Simulation summary

Formula, System, Theory, Remark, 50 eV total electron ionisation (EI) cross-section [Å²], 70 eV total electron ionisation (EI) cross-section [Å²], 100 eV total electron ionisation (EI) cross-section [Å²], 200 eV total electron ionisation (EI) cross-section [Å²], 500 eV total electron ionisation (EI) cross-section [Å²], 1000 eV total electron ionisation (EI) cross-section [Å²]
gaseous PdMe2(PMe3), name: dimethyl(trimethylphosphine)palladium, binary-encounter-Bethe (BEB) theory on Hartree-Fock orbitals with an ωB97M-V threshold, not checked against measurements, 23.0, 24.2, 23.6, 18.8, 11.1, 6.72
gaseous CaCl, name: calcium monochloride, binary-encounter-Bethe (BEB) theory on G0W0 levels//ωB97X-D3(BJ), not checked against measurements, 8.62, 8.18, 7.30, 5.15, 2.77, 1.62
gaseous ZnEt(NMe2), name: (dimethylamido)(ethyl)zinc, binary-encounter-Bethe (BEB) theory on G0W0 levels//ωB97X-D3(BJ), not checked against measurements, 16.6, 17.8, 17.5, 14.4, 8.86, 5.52
gaseous CoCp(C2Me2), name: (2-butyne)(cyclopentadienyl)cobalt, binary-encounter-Bethe (BEB) theory on Hartree-Fock orbitals with an ωB97M-V threshold, not checked against measurements; its ionization threshold is unsure; a ground state's spin is unsure, 21.6, 23.0, 22.6, 18.4, 11.1, 6.81
gaseous W(OMe)3, name: trimethoxotungsten, binary-encounter-Bethe (BEB) theory on G0W0 levels//ωB97X-D3(BJ), not checked against measurements, 20.7, 21.8, 21.3, 17.1, 10.2, 6.20
gaseous MnI(CO)2, name: dicarbonyliodomanganese, binary-encounter-Bethe (BEB) theory on G0W0 levels//ωB97X-D3(BJ), not checked against measurements, 14.5, 15.3, 15.0, 12.2, 7.47, 4.61
gaseous MoCp2, name: bis(cyclopentadienyl)molybdenum, binary-encounter-Bethe (BEB) theory on G0W0 levels//ωB97X-D3(BJ), not checked against measurements, 31.3, 32.4, 31.0, 24.1, 13.9, 8.41
gaseous BH2(AsH3), name: (arsine)dihydridoboron, binary-encounter-Bethe (BEB) theory on G0W0 levels//ωB97X-D3(BJ), not checked against measurements, 8.76, 8.71, 8.03, 5.88, 3.25, 1.92
gaseous BH(PH3), name: hydrido(phosphine)boron, binary-encounter-Bethe (BEB) theory on G0W0 levels//ωB97X-D3(BJ), not checked against measurements, 8.03, 7.99, 7.38, 5.42, 3.00, 1.78
gaseous Nb(NtBu)(OH), name: (tert-butylimido)(hydroxo)niobium, binary-encounter-Bethe (BEB) theory on G0W0 levels//ωB97X-D3(BJ), not checked against measurements; a ground state's spin is unsure, 21.7, 22.7, 22.0, 17.3, 10.2, 6.15
gaseous Mg(NH2)(NHtBu), name: amido(tert-butylamido)magnesium, binary-encounter-Bethe (BEB) theory on G0W0 levels//ωB97X-D3(BJ), not checked against measurements, 19.7, 20.6, 19.8, 15.4, 8.94, 5.38
gaseous CaMe, name: methylcalcium, binary-encounter-Bethe (BEB) theory on G0W0 levels//ωB97X-D3(BJ), not checked against measurements, 9.14, 8.65, 7.71, 5.45, 2.94, 1.72
gaseous Zr(OMe), name: methoxozirconium, binary-encounter-Bethe (BEB) theory on G0W0 levels//ωB97X-D3(BJ), not checked against measurements, 11.9, 11.9, 11.1, 8.51, 4.91, 2.96
gaseous InMe(NH3), name: ammine(methyl)indium, binary-encounter-Bethe (BEB) theory on G0W0 levels//ωB97X-D3(BJ), not checked against measurements, 11.8, 12.2, 11.7, 9.34, 5.58, 3.42
gaseous Hf(MeCp)Me, name: methyl(methylcyclopentadienyl)hafnium, binary-encounter-Bethe (BEB) theory on G0W0 levels//ωB97X-D3(BJ), not checked against measurements; spin-contaminated, 24.4, 24.9, 23.7, 18.2, 10.4, 6.28
gaseous Ta(NEt2)3, name: tris(diethylamido)tantalum, binary-encounter-Bethe (BEB) theory on G0W0 levels//ωB97X-D3(BJ), not checked against measurements, 50.4, 52.3, 50.1, 39.0, 22.6, 13.6